Computed values

α-cristobalite SiO2(101) with 4.9 single silanols per nm², reaction O-AlMe(OiPr)* + O3 → O-Al(OiPr)(OOOMe)* (oxidant's insertion; following O-H* + AlMe2(OiPr) → O-AlMe(OiPr)* + CH4; the grafted Al is bonded to one O and one OH of the surface), 1.63 nm² cell; r²SCAN+rVV10 (remark: not checked against measurements); E<sub>ads</sub> of the unreacted molecule (negative = bound) -0.32 eV; reaction energy with the separated reactants as the zero of energy, to the product -3.50 eV
bare Si(100), with buckled dimers (p(2×2)), etch step CF4(g) → CF3 (on 1 Si) + F (on 1 Si) (CF4 breaking its C-F bond), 1.18 nm² cell; r²SCAN+rVV10 (remark: not checked against measurements); adsorption energy E<sub>ads</sub> prior to reaction, with negative values for exothermic adsorption -0.20 eV; reaction energy with the separated reactants as the zero of energy -3.05 eV